monoclinic (P21/c) ZrO2 with Ca on 3.12% of the cation sites and compensating vacancies on 1.56% of the O sites (clamped to the polar phase's (001) plane at -2% biaxial strain, in its own lowest orientation, one quasi-random Zr31CaO63 cell) was studied in r²SCAN+rVV10, where its average Born effective charge of Ca equals 2.59 e, its average Born effective charge of Zr equals 5.28 e and its average Born effective charge of O equals -2.64 e.
polar orthorhombic (Pca21) HfO2 with Ca on 3.12% of the cation sites and compensating vacancies on 1.56% of the O sites ((111) film at 0% biaxial strain, one quasi-random Hf31CaO63 cell) was studied in r²SCAN+rVV10, where its average Born effective charge of Ca equals 2.55 e, its average Born effective charge of Hf equals 5.17 e and its average Born effective charge of O equals -2.58 e.
Within r²SCAN+rVV10, the polar Pca2₁ phase of Hf0.5Zr0.5O2 with 3.12 cat.% Ca and compensating vacancies on 1.56% of O sites ((001) film, +2% epitaxial strain, one Zr16Hf15CaO63 SQS supercell) is found to have an average Born effective charge of Ca of 2.53 e, an average Born effective charge of Hf of 5.21 e, an average Born effective charge of Zr of 5.29 e and an average Born effective charge of O of -2.63 e.